La4Zn2O in I4/mmm, (103) surface; DFT (r2SCAN); surface energy 0.9 J/m2
MgMo2O4(100) surface in Fd-3m; r²SCAN+U (remark: may be polar); surface energy 1.9 J/m2
LiMoN2(01-18) surface in R3m; DFT (r2SCAN); surface energy 0.9 J/m2
potassium cesium antimonide(111) surface in Fm-3m; r²SCAN+rVV10; surface energy 0.3 J/m2
C2TiZr2(101) surface in C2/m; DFT (r2SCAN); surface energy 1.9 J/m2
MnPTa(101) surface in Pnma; DFT (r2SCAN); surface energy 2.5 J/m2
As2CuSb(111) surface in I-42d; r²SCAN+rVV10; surface energy 0.6 J/m2
ordered AlAs0.875P0.125(331) surface in F-43m; DFT (r2SCAN) (remark: may be polar); surface energy 1.1 J/m2
Au2Sc2Sn(221) surface in P4/mbm; DFT (r2SCAN); surface energy 1.2 J/m2
C4F12O5Sb2(11-1) surface in C2/c; r²SCAN+D4; surface energy 0.1 J/m2
Ca2NdO6Ru(010) surface in Pc; DFT (r2SCAN); surface energy 1.2 J/m2
CdZnSe2 in P-4m2, (112) surface; r²SCAN+rVV10; surface energy 0.5 J/m2
MnGeO3 in Pnma, (100) surface; DFT (r2SCAN); surface energy 1.2 J/m2
Sm2Ru5Ga9 in I4/mmm, (102) surface; DFT (r2SCAN); surface energy 1.6 J/m2
MgCu4Sn-type LaMgNi4(211) surface, no spin; r²SCAN+rVV10; surface energy 1.8 J/m2
AsNaS2(010) surface in P21/c; r²SCAN+rVV10; surface energy 0.2 J/m2
Mn2CoB2 in Cmmm, (131) surface; DFT (r2SCAN); surface energy 2.7 J/m2
HfPt2Si(130) surface in Cmcm; DFT (r2SCAN); surface energy 1.8 J/m2
N2Rb(11-1) surface in Immm; DFT (r2SCAN); surface energy 0.1 J/m2
O4SnV(021) surface in Cmmm; DFT (r2SCAN); surface energy 0.8 J/m2
CaHg8 in I4/mmm, (100) surface; DFT (r2SCAN); surface energy 0.3 J/m2
rhombohedral AlBiO3(01-12) surface; DFT (r2SCAN); surface energy 0.9 J/m2
HgRb4S3(001) surface in Cc; DFT (r2SCAN); surface energy 0.2 J/m2
AlH6LiRb2(21-30) surface in P-3m1; DFT (r2SCAN); surface energy 0.3 J/m2